## 3C-SiC, V_Si-B_Si complex, 3C polytype, charge -1, spin 1, about Cs symmetry, nucleus: Si with 4 C at 1.85 to 1.90 Å, 3.72 Å from the atom with the most spin, mean of 4 alike
DD-PBE0 on HSE06 geometries results
remark: the ground state is unsure; may be spin-contaminated; the isotropic part lacks core polarization
²⁹Si Fermi contact term: 13.3 MHz
²⁹Si dipolar hyperfine coupling T (A∥ = a_iso + 2T): 0.28 MHz